* amorphous InGaZnO4 (a-InGaZnO4), O atom (bonded to 2 In and 2 Zn; 3.13 Å from the defect) at an O vacancy holding one H (charge +1; as H on metal; the missing O was bonded to 2 In and 2 Zn; nearest metals Zn at 1.9 Å, In at 2.0 Å, In at 2.4 Å, Zn at 2.5 Å and Zn at 3.8 Å): r2SCAN (remark: such values missed their lab check; a learned potential made the glass) C_Q(¹⁷O) -3.21 MHz, asymmetry parameter η of the electric field gradient tensor 0.07